DFT results

A Ge$_{Si}$ center (next to 4 Ni and 5 Pd) in NiPdSi (space group Cm) (1 in every 9 substituted) was studied in GGA-PBEsol, where its average DOS within approximately ±0.4 eV of the Fermi level equals 0.275 states/eV per atom.

Within optB88-vdW, hafnium monocarbide (space group Immm) is found to have an average DOS within approximately ±0.4 eV of the Fermi level of 0.144 states/eV per atom.

An O$_{i}^{0}$ center in MoWNbSi$_6$ (space group Fmm2) (supercell of 27 atoms) was studied in r²SCAN+rVV10, where its average DOS within approximately ±0.4 eV of the Fermi level equals 0.228 states/eV per atom.

Within r²SCAN, half-Heusler NiDySb (remark: doubtful) is found to have an average DOS within approximately ±0.4 eV of the Fermi level of 1.407 states/eV per atom and an electron spin polarization in an energy window around E$_F$ of -89.60 %.

Within GGA-PBE, Pt3S2Se4 (space group P3m1) is found to have an average DOS within approximately ±0.4 eV of the Fermi level of 0.213 states/eV per atom.

A Zr$_{Hf}$ center (site 2 of 2) in NbTiHf$_2$N$_4$ (space group P2/m) (1 in every 8 substituted) was studied in GGA-PBE, where its average DOS within approximately ±0.4 eV of the Fermi level equals 0.391 states/eV per atom.

A Li$_{i}^{0}$ center in Au$_2$Li (space group P$\bar{3}$m1) (biaxially strained by +1.2% in the (0001) plane ({111} in cubic notation), cell of 27 atoms) was studied in PBE+D3(BJ), where its average DOS within approximately ±0.4 eV of the Fermi level equals 0.242 states/eV per atom.

Within GGA-PBEsol, NbZr$_3$HfC$_3$N$_2$ (space group Imm2) is found to have an average DOS within approximately ±0.4 eV of the Fermi level of 0.278 states/eV per atom and an energy of mixing ΔE$_{mix}$ (reference states: Hf$_4$NbC$_3$N$_2$ and Zr$_4$NbC$_3$N$_2$, both in space group Imm2) of 2.211 meV/atom.